Ce5Nb2O12 in C2/m, No. 12 | Boltzmann equation in r2SCAN (remark: without scattering by electrons or spins) | κL anisotropy (max/min) at 300 K from the r²SCAN phonon BTE: 1.30 | worst-direction phonon thermal conductivity kph at 300 K (Boltzmann transport, r2SCAN): 4.96 W m⁻¹ K⁻¹ | average κL (r2SCAN, 300 K): 5.73 W m⁻¹ K⁻¹
Cu2CdIn2Se5 in Cm, No. 8 | Boltzmann equation in r2SCAN (remark: without scattering by electrons) | κL anisotropy (max/min) at 300 K from the r²SCAN phonon BTE: 1.12 | worst-direction phonon thermal conductivity kph at 300 K (Boltzmann transport, r2SCAN): 4.61 W m⁻¹ K⁻¹ | average κL (r2SCAN, 300 K): 4.85 W m⁻¹ K⁻¹
Bi2MnS4 in C2/m | Boltzmann equation in r2SCAN+rVV10 (remark: without scattering by spins) | κL anisotropy (max/min) at 300 K from the r²SCAN phonon BTE: 2.32 | worst-direction phonon thermal conductivity kph at 300 K (Boltzmann transport, r2SCAN): 0.89 W m⁻¹ K⁻¹ | mean phonon thermal conductivity κph at 300 K calculated using r2SCAN with van der Waals corrections: 1.43 W m⁻¹ K⁻¹
BiRhTe in P213 | Boltzmann equation in r2SCAN+rVV10 | κL anisotropy (max/min) at 300 K from the r²SCAN phonon BTE: 1.00 | worst-direction phonon thermal conductivity kph at 300 K (Boltzmann transport, r2SCAN): 10.92 W m⁻¹ K⁻¹ | mode-averaged phonon linewidth normalized by frequency at 300 K in r2SCAN with van der Waals corrections: 0.4 % | directionally averaged lattice thermal conductivity κL at 300 K from the r2SCAN phonon BTE: 10.92 W m⁻¹ K⁻¹
MgScCrS4 in Imma, No. 74 | Boltzmann equation in r2SCAN (remark: without scattering by spins) | κL anisotropy (max/min) at 300 K from the r²SCAN phonon BTE: 1.07 | worst-direction phonon thermal conductivity kph at 300 K (Boltzmann transport, r2SCAN): 13.09 W m⁻¹ K⁻¹ | average κL (r2SCAN, 300 K): 13.42 W m⁻¹ K⁻¹
AlRuO4 in P21/c, No. 14 | Boltzmann equation in r2SCAN (remark: without scattering by spins) | κL anisotropy (max/min) at 300 K from the r²SCAN phonon BTE: 1.36 | worst-direction phonon thermal conductivity kph at 300 K (Boltzmann transport, r2SCAN): 23.36 W m⁻¹ K⁻¹ | average κL (r2SCAN, 300 K): 26.3 W m⁻¹ K⁻¹
ordered Mg0.25Cd0.75Se in P-43m, No. 215 | Boltzmann equation in r2SCAN+rVV10 | κL anisotropy (max/min) at 300 K from the r²SCAN phonon BTE: 1.00 | worst-direction phonon thermal conductivity kph at 300 K (Boltzmann transport, r2SCAN): 4.73 W m⁻¹ K⁻¹ | mode-averaged phonon linewidth normalized by frequency at 300 K in r2SCAN with van der Waals corrections: 1.9 % | directionally averaged lattice thermal conductivity κL at 300 K from the r2SCAN phonon BTE: 4.73 W m⁻¹ K⁻¹
SrAlGeF in P4/nmm | Boltzmann equation in r2SCAN (remark: without scattering by electrons; metallic, and in good metals electrons carry most of the heat; the lattice part leaves out scattering by electrons, so may be too high) | κL anisotropy (max/min) at 300 K from the r²SCAN phonon BTE: 2.39 | worst-direction phonon thermal conductivity kph at 300 K (Boltzmann transport, r2SCAN): 3.39 W m⁻¹ K⁻¹ | average κL (r2SCAN, 300 K): 6.5 W m⁻¹ K⁻¹
Mg2ZnTe3 in Cc, No. 9 | Boltzmann equation in r2SCAN+rVV10 | κL anisotropy (max/min) at 300 K from the r²SCAN phonon BTE: 1.14 | worst-direction phonon thermal conductivity kph at 300 K (Boltzmann transport, r2SCAN): 9.39 W m⁻¹ K⁻¹ | mean ratio of phonon line width to phonon frequency at 300 K (DFT-BTE, r2SCAN): 0.94 % | mean phonon thermal conductivity κph at 300 K calculated using r2SCAN with van der Waals corrections: 9.97 W m⁻¹ K⁻¹
Y4AuTe3 in Cmmm, No. 65 | Boltzmann equation in r2SCAN+rVV10 (remark: without scattering by electrons; metallic, and in good metals electrons carry most of the heat; the lattice part leaves out scattering by electrons, so may be too high) | κL anisotropy (max/min) at 300 K from the r²SCAN phonon BTE: 1.34 | worst-direction phonon thermal conductivity kph at 300 K (Boltzmann transport, r2SCAN): 7.40 W m⁻¹ K⁻¹ | mean phonon thermal conductivity κph at 300 K calculated using r2SCAN with van der Waals corrections: 8.93 W m⁻¹ K⁻¹
CuAu-type CuInS2 | Boltzmann equation in r2SCAN | κL anisotropy (max/min) at 300 K from the r²SCAN phonon BTE: 1.17 | worst-direction phonon thermal conductivity kph at 300 K (Boltzmann transport, r2SCAN): 8.54 W m⁻¹ K⁻¹ | r2SCAN average phonon linewidth-to-frequency ratio at 300 K: 1.8 % | directionally averaged lattice thermal conductivity κL at 300 K from the r2SCAN phonon BTE: 9.52 W m⁻¹ K⁻¹; vs expt.: CuInS2 (chalcopyrite, I-42d): thermal conductivity 0.037 W/(cm K), or 3.7 W/(m K)
pseudobrookite-type FeTi2O5 | Boltzmann equation in r2SCAN (remark: without scattering by spins) | κL anisotropy (max/min) at 300 K from the r²SCAN phonon BTE: 1.21 | κ_lat along the lowest-conductivity axis (T = 300 K, r²SCAN): 6.11 W m⁻¹ K⁻¹ | directionally averaged lattice thermal conductivity κL at 300 K from the r2SCAN phonon BTE: 6.81 W m⁻¹ K⁻¹